Simulation summary

RbAcSnS3 (space group P21/m) | r2SCAN+rVV10 | number of 4p electrons per rubidium atom in filled states: 6.0 | occupied Rb 4p band centre relative to the VBM: -10.88 eV | number of 6d electrons per actinium atom in filled states: 1.7 | number of 5f electrons per actinium atom in filled states: 0.5 | occupied Ac 5f band centre relative to the VBM: -2.47 eV | number of 5s electrons per tin atom in filled states: 1.6
Ag2Au2Zn7 (space group Imm2) | r²SCAN | number of 4d electrons per silver atom in filled states: 9.9 | normalized first moment of the occupied Ag 4d projected density of states about EF: -5.41 eV | number of 5d electrons per gold atom in filled states: 9.8 | normalized first moment of the occupied Au 5d projected density of states about EF: -5.37 eV | number of 3d electrons per zinc atom in filled states: 10 | normalized first moment of the occupied Zn 3d projected density of states about EF: -7.85 eV
Hf5ZrN3 (space group C2/m) | r²SCAN | number of 5d electrons per hafnium atom in filled states: 2.8 | normalized first moment of the occupied Hf 5d projected density of states about EF: -2.36 eV | number of 4d electrons per zirconium atom in filled states: 2.8 | normalized first moment of the occupied Zr 4d projected density of states about EF: -2.29 eV | number of 2p electrons per nitrogen atom in filled states: 4.1 | normalized first moment of the occupied N 2p projected density of states about EF: -5.25 eV
Hf4ZnC2 (space group Cmcm) | r²SCAN | number of 5d electrons per hafnium atom in filled states: 3.0 | normalized first moment of the occupied Hf 5d projected density of states about EF: -2.45 eV | number of 3d electrons per zinc atom in filled states: 9.9 | normalized first moment of the occupied Zn 3d projected density of states about EF: -7.34 eV | number of 2p electrons per carbon atom in filled states: 3.4 | normalized first moment of the occupied C 2p projected density of states about EF: -3.21 eV
ordered In0.5Ga0.5Sn2 (space group Immm) | r²SCAN | number of 4p electrons per gallium atom in filled states: 1.5 | normalized first moment of the occupied Ga 4p projected density of states about EF: -3.84 eV | number of 5s electrons per tin atom in filled states: 1.5 | normalized first moment of the occupied Sn 5s projected density of states about EF: -6.70 eV | number of 5p electrons per tin atom in filled states: 2.4 | normalized first moment of the occupied Sn 5p projected density of states about EF: -3.19 eV
Hf3TiIn (space group Cmcm) | r²SCAN | number of 5p electrons per indium atom in filled states: 2.4 | normalized first moment of the occupied In 5p projected density of states about EF: -2.56 eV
Au5Zn4Ga (space group P4/mmm) | r²SCAN | number of 5d electrons per gold atom in filled states: 9.8 | normalized first moment of the occupied Au 5d projected density of states about EF: -5.16 eV | number of 3d electrons per zinc atom in filled states: 10 | normalized first moment of the occupied Zn 3d projected density of states about EF: -7.96 eV | number of 4s electrons per gallium atom in filled states: 1.4 | normalized first moment of the occupied Ga 4s projected density of states about EF: -6.03 eV
ordered MgTe0.5S0.5 (space group P3m1) | r2SCAN+rVV10 | number of 5s electrons per tellurium atom in filled states: 1.8 | occupied Te 5s band centre relative to the VBM: -10.22 eV | number of 5p electrons per tellurium atom in filled states: 5.4 | occupied Te 5p band centre relative to the VBM: -1.68 eV | number of 3p electrons per sulfur atom in filled states: 5.4 | occupied S 3p band centre relative to the VBM: -2.84 eV
V2MoB4 (space group Immm) | r²SCAN | number of 3d electrons per vanadium atom in filled states: 3.9 | normalized first moment of the occupied V 3d projected density of states about EF: -2.75 eV | number of 4d electrons per molybdenum atom in filled states: 5.1 | normalized first moment of the occupied Mo 4d projected density of states about EF: -4.57 eV | number of 2p electrons per boron atom in filled states: 2.5 | normalized first moment of the occupied B 2p projected density of states about EF: -5.69 eV
Hf6In5Sb (space group Cmmm) | r²SCAN | number of 5d electrons per hafnium atom in filled states: 3.1 | normalized first moment of the occupied Hf 5d projected density of states about EF: -1.92 eV | number of 5s electrons per indium atom in filled states: 1.0 | normalized first moment of the occupied In 5s projected density of states about EF: -6.38 eV | number of 5p electrons per indium atom in filled states: 2.3 | normalized first moment of the occupied In 5p projected density of states about EF: -3.29 eV
C14H4N4O2S2 (space group P21/c) | r2SCAN+rVV10 | number of 2p electrons per carbon atom in filled states: 2.6 | occupied C 2p band centre relative to the VBM: -5.00 eV | number of 1s electrons per hydrogen atom in filled states: 0.7 | occupied H 1s band centre relative to the VBM: -5.51 eV | number of 2p electrons per oxygen atom in filled states: 4.5 | occupied O 2p band centre relative to the VBM: -3.08 eV
CaAu7 (space group Fm-3m) | r²SCAN | number of 5d electrons per gold atom in filled states: 9.8 | normalized first moment of the occupied Au 5d projected density of states about EF: -4.43 eV
LiLa2Rh4P3 (space group P-4m2) | r²SCAN | number of 5d electrons per lanthanum atom in filled states: 2.2 | normalized first moment of the occupied La 5d projected density of states about EF: -3.06 eV | number of 4f electrons per lanthanum atom in filled states: 0.2 | normalized first moment of the occupied La 4f projected density of states about EF: -2.16 eV | number of 4d electrons per rhodium atom in filled states: 8.4 | normalized first moment of the occupied Rh 4d projected density of states about EF: -3.06 eV
Ba2Mg3GaGe4 (space group P-4m2) | r²SCAN | number of 5p electrons per barium atom in filled states: 6.0 | normalized first moment of the occupied Ba 5p projected density of states about EF: -13.85 eV | number of 4s electrons per gallium atom in filled states: 1.3 | normalized first moment of the occupied Ga 4s projected density of states about EF: -6.56 eV | number of 4p electrons per gallium atom in filled states: 2.2 | normalized first moment of the occupied Ga 4p projected density of states about EF: -3.96 eV
RhPdSn (space group Pnma) | r²SCAN | number of 4d electrons per rhodium atom in filled states: 8.5 | normalized first moment of the occupied Rh 4d projected density of states about EF: -2.32 eV | number of 4d electrons per palladium atom in filled states: 9.3 | normalized first moment of the occupied Pd 4d projected density of states about EF: -3.07 eV | number of 5s electrons per tin atom in filled states: 1.3 | normalized first moment of the occupied Sn 5s projected density of states about EF: -8.37 eV
Ge2As2Se5 (space group P-3m1) | r2SCAN+rVV10 | number of 4p electrons per selenium atom in filled states: 4.3 | occupied Se 4p band centre relative to the VBM: -3.32 eV
La6GaAl (space group I4/mmm) | r²SCAN | number of 4p electrons per gallium atom in filled states: 2.0 | normalized first moment of the occupied Ga 4p projected density of states about EF: -1.50 eV | number of 3p electrons per aluminum atom in filled states: 1.9 | normalized first moment of the occupied Al 3p projected density of states about EF: -1.50 eV
KBiTiO4 (space group P21/c) | r²SCAN | number of 3d electrons per titanium atom in filled states: 2.0 | occupied Ti 3d band centre relative to the VBM: -3.00 eV | number of 2p electrons per oxygen atom in filled states: 5.0 | occupied O 2p band centre relative to the VBM: -2.29 eV
Sc9Te2 (space group Cmc21) | r²SCAN | number of 3d electrons per scandium atom in filled states: 1.9 | normalized first moment of the occupied Sc 3d projected density of states about EF: -0.95 eV | number of 5s electrons per tellurium atom in filled states: 1.7 | normalized first moment of the occupied Te 5s projected density of states about EF: -12.77 eV | number of 5p electrons per tellurium atom in filled states: 4.6 | normalized first moment of the occupied Te 5p projected density of states about EF: -4.59 eV
Lu(OH)2Cl (space group Pnma) | r2SCAN+rVV10 | number of 5d electrons per lutetium atom in filled states: 1.2 | occupied Lu 5d band centre relative to the VBM: -3.03 eV | number of 4f electrons per lutetium atom in filled states: 14 | occupied Lu 4f band centre relative to the VBM: -2.06 eV | number of 2p electrons per oxygen atom in filled states: 5.0 | occupied O 2p band centre relative to the VBM: -3.06 eV
C9H5ClN2O2 (space group P-1) | r2SCAN+rVV10 | number of 2p electrons per nitrogen atom in filled states: 3.5 | occupied N 2p band centre relative to the VBM: -4.00 eV | number of 3p electrons per chlorine atom in filled states: 5.0 | occupied Cl 3p band centre relative to the VBM: -3.79 eV
Ni3Cu2Zn4 (space group C2/m) | r²SCAN | number of 3d electrons per nickel atom in filled states: 9.1 | normalized first moment of the occupied Ni 3d projected density of states about EF: -1.60 eV | number of 3d electrons per copper atom in filled states: 9.8 | normalized first moment of the occupied Cu 3d projected density of states about EF: -3.36 eV | number of 3d electrons per zinc atom in filled states: 10 | normalized first moment of the occupied Zn 3d projected density of states about EF: -7.60 eV
Sr2Au6Si (space group Fm-3m) | r²SCAN | number of 5d electrons per gold atom in filled states: 9.8 | normalized first moment of the occupied Au 5d projected density of states about EF: -4.72 eV | number of 3p electrons per silicon atom in filled states: 3.2 | normalized first moment of the occupied Si 3p projected density of states about EF: -4.33 eV
BaPd2Ge2 (space group P4/nmm) | r²SCAN | number of 5p electrons per barium atom in filled states: 6.0 | normalized first moment of the occupied Ba 5p projected density of states about EF: -13.22 eV | number of 4d electrons per palladium atom in filled states: 9.3 | normalized first moment of the occupied Pd 4d projected density of states about EF: -3.32 eV | number of 4s electrons per germanium atom in filled states: 1.6 | normalized first moment of the occupied Ge 4s projected density of states about EF: -8.40 eV